forsterite (Mg$_2$SiO$_4$) (space group Pnma)
functional: r²SCAN+rVV10
magnetic moment: 0.00 μB/atom

magnesium beryllium sulfide (MgBe$_2$S$_3$) (space group Cc)
functional: Boltzmann equation in r²SCAN
fraction of the phonon thermal conductivity carried by interband tunneling at room temperature (r2SCAN BTE): 1.26 %
max/min LTC anisotropy at room temperature (DFT-r2SCAN + BTE): 1.03
minimum over directions of the r2SCAN lattice thermal conductivity (LTC) at room temperature: 22.0 W/(m·K)
r2SCAN BTE mode-averaged phonon linewidth normalized by frequency at room temperature: 0.65 %
BTE-calculated mean phonon thermal conductivity κ$_{ph}$ at room temperature using the r²SCAN functional: 22.29 W/(m·K)

calcium bismuth tantalum oxide (CaBiTaO$_5$) (space group P2$_1$), gap: HSE06, wavelength: 589, thickness: 500
functional: an independent-particle absorption spectrum (r²SCAN, shifted to HSE06's gap)
calculated optical absorption edge minus bandgap: 0.11 eV
optical constant n at 589 nm: 2.21
Δn at 589 nm: 0.106

CrOF$_3$ (space group P4$_1$)
functional: r²SCAN+U
E$_{form}$: -2.27 eV/atom

La2Ti2O7 (space group Cmc21)
functional: DFT-HSE06
magnetic moment: 0.00 μB/atom

strontium aluminum nitride (Sr$_3$Al$_3$N$_5$) (space group P$\bar{1}$), (21$\bar{2}$) slab
functional: DFT-r2SCAN
specific surface energy: 1.19 J/m2

mercury cadmium zinc sulfide (Hg$_2$CdZnS$_4$) (space group I$\bar{4}$)
functional: DFT-HSE06
calculated energy gap: 1.45 eV

Co-Pt compound Co$_{24}$Pt$_5$ (space group I4/m), gap: HSE06, wavelength: 193, period: 100, width: 30, height: 150
functional: Meep, on r²SCAN
193 nm extinction ratio as a wire-grid polarizer: 14.1 dB
optical transmission through the wire-grid polarizer (WGP) at 193 nm: 26 %

zinc hafnium nitride (ZnHfN$_2$) (space group P3m1), start: r²SCAN
functional: GW (G₀W₀@r²SCAN)
calculated energy gap: 3.37 eV

cadmium zinc sulfide (CdZn$_3$S$_4$) (space group P3m1)
functional: DFT-r2SCAN
magnetic moment: 0.00 μB/atom

calcium lanthanum antimonide (CaLa$_2$Sb$_2$) (space group P4/mbm)
functional: r²SCAN+rVV10
hyperbolic bandwidth: 0.00 eV
CIELAB chroma C*$_{ab}$: 5
color coordinate L*: 67
color coordinate a*: 3
CIELAB b*: -4
smallest principal value of ħω_p: 1.28 eV

Zr$_2$SiSb$_3$ (space group P2$_1$/m)
functional: r²SCAN, for the best-conducting or the mean polarisation
remark: above a zero of ε1 at 0.73 eV that is too damped to count
lowest plasmon energy (best-conducting or mean polarization): 16.94 eV